With ωB97M-V/SMD//B3LYP-D4 with no outer waters, we obtain for aqueous [Fe(C3H2O4)(H2O)4] (octahedral, quintet, ligand bound by 2 carboxyl O; ligand, in any protonation state: malonate) a smallest Fe–O_carboxyl WBI of 0.18, a maximum Fe–O(carboxyl) Wiberg bond index (WBI) of 0.24, a WBI_min(Fe–OH2) of 0.14 and a highest WBI among the Fe–H2O bonds of 0.15.

Calculations on aqueous [Fe(C2O4)(OH)(H2O)3] (octahedral, sextet, ligand bound by 2 carboxyl O; ligand, in any protonation state: oxalate) with ωB97M-V/SMD//B3LYP-D4 with no outer waters yield a smallest Fe–O_carboxyl WBI of 0.23, a maximum Fe–O(carboxyl) Wiberg bond index (WBI) of 0.33, a WBI of the Fe–O(hydroxide) bond of 0.62, a WBI_min(Fe–OH2) of 0.18 and a highest WBI among the Fe–H2O bonds of 0.19.

With ωB97M-V/SMD//B3LYP-D4 with no outer waters, we obtain for aqueous [Fe(C10H12N2O8)(H2O)]⁻ (pentagonal bipyramidal, sextet, ligand bound by 2 amine N and 4 carboxyl O; ligand, in any protonation state: ethylenediaminetetraacetate) (remark: a ligand is largely a radical, so the oxidation state is only formal) a smallest Fe–O_carboxyl WBI of 0.24, a maximum Fe–O(carboxyl) Wiberg bond index (WBI) of 0.31, a Fe–N(amino) WBI of 0.22 and a Fe–OH2 Wiberg bond index of 0.16.